First-principles data

formula; symmetry; system; method; remark; result
Ru₂WNb₂Ta; P4mm, #99; (110) plane strained biaxially by +1.5%, remaining dimensions unchanged; SevenNet-l3i5 (machine-learned potential); -; "energy relative to the unstrained cell 9.792 meV/atom; mean in-plane stress, positive in tension 6.086 GPa"
NiCu₃; I4/mmm, #139; under uniaxial strain of -1% in the [100] direction; MEAM (force field); -; "energy relative to the unstrained cell 0.324 meV/atom; uniaxial stress, positive in tension -0.887 GPa"
ordered SnS₁.₇₅Te₀.₂₅; R3m, #160; (0001) plane strained biaxially by +2%, remaining dimensions unchanged; GGA-PBEsol; -; "energy relative to the unstrained cell 4.665 meV/atom; mean in-plane stress, positive in tension 1.698 GPa"
BiTaSc₂N₄; P6̄m2, #187; under uniaxial strain of -3% in the [11̄00] direction; PET-OMAD-S (machine-learned potential); -; "energy relative to the unstrained cell 10.81 meV/atom; uniaxial stress, positive in tension -10.17 GPa"
NiAs-type CrTe; P6₃/mmc, #194; shear strain of +0.75% between the [112̄0] and [0001] directions; PET-OMat-S (machine-learned potential); -; "energy relative to the unstrained cell 0.100 meV/atom; shear stress 0.183 GPa"
PbFCl-type ZrOS; -; (001) in-plane biaxial strain of +1%; GGA-PBE; -; "energy relative to the unstrained cell 2.474 meV/atom; mean in-plane stress, positive in tension 2.993 GPa"
alpha-Mg₃Sb₂; -; (101̄0) in-plane biaxial strain of -3%; GGA-PBEsol; -; "energy relative to the unstrained cell 11.02 meV/atom; mean in-plane stress, positive in tension -2.337 GPa"
ordered GeS₀.₅Te₀.₅; Cm, #8; -4.5% [010] uniaxial strain, lateral dimensions fixed; GGA-PBEsol; -; "energy relative to the unstrained cell 18.39 meV/atom; uniaxial stress, positive in tension -5.781 GPa"
Lu2GaScO6; P-6m2; +4.5% uniaxial strain along [1-100]; PET-MAD-S 1.6 (machine-learned potential); -; "energy relative to the unstrained cell 13.82 meV/atom; uniaxial stress, positive in tension 7.889 GPa"
In₆SbAs₅; P3m1, #156; under uniaxial strain of -1% in the [0001] direction; GGA-PBEsol; -; "energy relative to the unstrained cell 0.853 meV/atom; uniaxial stress, positive in tension -0.839 GPa"
HfSe₂; -; nanosheet, +1% equibiaxial in-plane strain; GGA-PBE; -; "energy relative to the unstrained cell 2.664 meV/atom; mean in-plane stress, positive in tension 1.084 N/m"
ZrTiN2; P2/m; +2.4% uniaxial strain along [001]; MACE-MPA-0 (machine-learned potential); -; "energy relative to the unstrained cell 5.560 meV/atom; uniaxial stress, positive in tension 6.833 GPa"
ordered Ge₀.₂₅Si₀.₇₅; C2, #5; (001) plane strained biaxially by -4.5%, remaining dimensions unchanged; GGA-PBE; -; "energy relative to the unstrained cell 55.36 meV/atom; mean in-plane stress, positive in tension -9.510 GPa"
CrSb2; Fdd2; -3% biaxial strain in the (010) plane; PET-OMat-S (machine-learned potential); -; "energy relative to the unstrained cell 12.84 meV/atom; mean in-plane stress, positive in tension -2.506 GPa"
ordered Sn₀.₅Si₀.₅C; P4̄m2, #115; (100) in-plane biaxial strain of +1%; PET-OMat-S (machine-learned potential); -; "energy relative to the unstrained cell 3.172 meV/atom; mean in-plane stress, positive in tension 3.818 GPa"
TiHfN; Cmmm, #65; (001) in-plane biaxial strain of -1.5%; PET-MAD-S 1.6 (machine-learned potential); -; "energy relative to the unstrained cell 7.622 meV/atom; mean in-plane stress, positive in tension -6.097 GPa"
wurtzite AlN; P63mc; -1.5% biaxial strain in the (0001) plane; GGA-PBE; -; "energy relative to the unstrained cell 7.087 meV/atom; mean in-plane stress, positive in tension -7.170 GPa"
ordered CdSe₀.₅Te₀.₅; R3̄m, #166; (0001) plane strained biaxially by +2.4%, remaining dimensions unchanged; PET-MAD-S 1.6 (machine-learned potential); -; "energy relative to the unstrained cell 11.11 meV/atom; mean in-plane stress, positive in tension 2.758 GPa"
tetragonal SrTiO3; I4/mcm; +3% uniaxial strain along [001]; PET-OMat-S (machine-learned potential); -; "energy relative to the unstrained cell 7.513 meV/atom; uniaxial stress, positive in tension 6.363 GPa"
Ta2NbSi6; C222; +1% biaxial strain in the (001) plane; GGA-PBEsol; -; "energy relative to the unstrained cell 3.653 meV/atom; mean in-plane stress, positive in tension 4.158 GPa"
CsCl-type PdMg; Pm3̄m, #221; under uniaxial strain of +3% in the [001] direction; r2SCAN meta-GGA; doubtful; energy relative to the unstrained cell -3.243 meV/atom
Al₃Mg; Cmmm, #65; (001) in-plane biaxial strain of -3%; MACE-MPA-0 (machine-learned potential); -; "energy relative to the unstrained cell 11.34 meV/atom; mean in-plane stress, positive in tension -3.320 GPa"
zinc-blende AlAs; F-43m; -1% uniaxial strain along [111]; GFN1-xTB (tight binding); -; "energy relative to the unstrained cell 0.634 meV/atom; uniaxial stress, positive in tension -0.952 GPa"
ordered Zr₀.₅Ti₀.₅O₂; Cm, #8; (010) in-plane biaxial strain of -1.2%; PET-MAD-S 1.6 (machine-learned potential); -; "energy relative to the unstrained cell 3.838 meV/atom; mean in-plane stress, positive in tension -3.820 GPa"
InGa3As2Sb2; Pm; -1% biaxial strain in the (001) plane; GGA-PBE; -; "energy relative to the unstrained cell 1.938 meV/atom; mean in-plane stress, positive in tension -1.036 GPa"
NiPtCoFe; Pmmm, #47; under uniaxial strain of -0.5% in the [010] direction; EAM (force field); -; "energy relative to the unstrained cell 0.055 meV/atom; uniaxial stress, positive in tension -0.306 GPa"
Nb2WMo; Pmm2; +2% biaxial strain in the (001) plane, other dimensions held; GGA-PBE; doubtful; energy relative to the unstrained cell 18.83 meV/atom
ordered Ta₀.₅Nb₀.₅Ru; P4/mmm, #123; (001) in-plane biaxial strain of +0.8%; PET-OMat-S (machine-learned potential); -; "energy relative to the unstrained cell 1.911 meV/atom; mean in-plane stress, positive in tension 2.347 GPa"
CdBaPF; P4/nmm, #129; (001) in-plane biaxial strain of +1.5%; DFT-LDA; -; "energy relative to the unstrained cell 2.813 meV/atom; mean in-plane stress, positive in tension 1.510 GPa"
AlGaNP; Pmm2, #25; under uniaxial strain of +0.75% in the [100] direction; PET-OMAD-S (machine-learned potential); -; "energy relative to the unstrained cell 0.600 meV/atom; uniaxial stress, positive in tension 1.720 GPa"
CdI2-type NiO₂; -; (0001) plane strained biaxially by +1.5%, remaining dimensions unchanged; PET-OMAD-S+D3(BJ) (machine-learned potential); -; "energy relative to the unstrained cell 5.596 meV/atom; mean in-plane stress, positive in tension 5.971 GPa"
Sc4Se3Te3; C2; +1.2% shear strain between [010] and [001]; PET-OMAD-S (machine-learned potential); -; "energy relative to the unstrained cell 0.211 meV/atom; shear stress 0.261 GPa"